Computed values

formula  method  result
Al for Si in plane 1 (site 1, with 1 Ge and 3 Si as neighbours) at a contact of amorphous Ti0.33(Si,Ge)0.67 on Si0.5Ge0.5, sample 3  r2SCAN  volume added by the dopant 1.53 Å³; energy left once the dopant is taken out 0.00076 eV; volume change left once the dopant is taken out, in size 0.32 Å³
S in a void of the film (site 1, with 1 Ti, 3 Ge and 3 Si as neighbours) at a contact of amorphous Ti0.50(Si,Ge)0.50 on Si0.5Ge0.5, wide sample 3  r²SCAN (VASP, relaxed, k points: 3)  segregation energy from the bulk -2.15 eV; shift of the electron barrier -0.066 eV; volume added by the dopant 9.90 Å³
oxygen on a monolayer of Tc on Re(0001) at -2% strain  HSE06 (our DFT code, free layers: 2, k points: 12, layers: 4)  O adsorption energy at 1/4 ML -3.64 eV; O adsorption energy from 1/4 to 1/2 ML -3.23 eV; change in work function at 1/4 ML 0.41 eV
B migration along Si²⁺-O-Si⁴⁺ at the Si(001)/SiO$_2$ interface (model B, across site 29, Si-O-Si angle 160°)  HSE06 (VASP, on relaxed structures, arrangements: 3, hybrid on mesh: True, test path: True)  migration barrier 0 eV
a (11-21) grain boundary in Ru with S in hole 1 and S in hole 2 and S for its roomy atom and S for its tight atom  PET-MAD (a learned potential)  segregation energy per defect -1.01 eV; excess volume 2.85 Å
O on 2 ML Sc/Zr(0001)  the mean of r²SCAN and BEEF-vdW  O adsorption energy at 1/4 ML -6.39 eV; O adsorption energy from 1/4 to 1/2 ML -6.37 eV; energy of swapping the top two layers under oxygen 0.00 eV/atom
oxygen atom moving along the Si⁰–Si⁺–O linkage at the interface between (111) silicon and SiO$_2$ (entry 21 of model E, Si–Si distance 2.38 Å, Si–O–Si angle 127°) subjected to -1.5% strain  r²SCAN (CP2K, relaxed, arrangements: 3, test path: True)  migration barrier 5.16 eV
Σ11(332) grain boundary in molybdenum with sulfur replacing the host atoms at the most spacious and most crowded sites  r2SCAN  segregation energy per defect -1.84 eV; excess volume 1.54 Å; specific resistance 1.759 fΩ m²
oxygen chemisorbed on a one-atom-thick iridium overlayer on the (111) face of palladium  r²SCAN (VASP, free layers: 2, k points: 12, layers: 4, spin orbit: False)  O adsorption energy at 1/4 ML -2.42 eV; upright O vibration at 1/4 ML 468 cm⁻¹
S migration path Sn(on Si1+)-Se(on O)-Ge(on Si4+) (SiO$_2$/Si(111) interface, model C, across #20, Si-O-Si 135 deg)  PET-MAD (a learned potential)  energy change in the hop 0.06 eV; migration barrier 1.03 eV
oxygen on Ru(0001), after 1000 L of O2 at 250 K  kinetic Monte Carlo on BEEF-vdW (VASP)  oxygen coverage 0.80 ML
O on 2 ML Ir/Rh(111) under -3.7% strain  HSE06 (VASP, free layers: 2, layers: 4)  O adsorption energy at 1/4 ML -1.71 eV; change in work function at 1/4 ML 0.61 eV
substitutional antimony impurity at the amorphous-Ti$_{0.50}$Si$_{0.50}$-on-Si contact (sample 10, atomic plane 1, Si site 2, first shell of 2 Ti and 2 Si)  a tunnelling model on HSE06 + SOC  log10 of the contact resistivity in Ω cm² -9.35
oxygen adsorbed on a single atomic layer of molybdenum over rhodium on iridium (111) subjected to +0.8% strain  the mean of r²SCAN and BEEF-vdW  O adsorption energy at 1/4 ML -4.30 eV; O adsorption energy from 1/4 to 1/2 ML -4.25 eV; O adsorption energy from 1/2 to 1 ML -3.76 eV; change in work function at 1/4 ML -0.14 eV; upright O vibration at 1/4 ML 514 cm⁻¹; energy of swapping the top two layers under oxygen 0.40 eV/atom
substitutional arsenic impurity at the amorphous-Ti$_{0.50}$Si$_{0.50}$-on-Si contact (sample 1, atomic plane 1, Si site 4, first shell of 4 Ti and 3 Si)  HSE06 + SOC  segregation energy from the bulk -1.21 eV; shift of the electron barrier 0.105 eV
chemisorbed O on 1 ML Pt/Pd(111) strained by +7%  the mean of r²SCAN and BEEF-vdW  O adsorption energy from 1/2 to 1 ML -0.2 eV; energy of swapping the top two layers under oxygen -0.036 eV/atom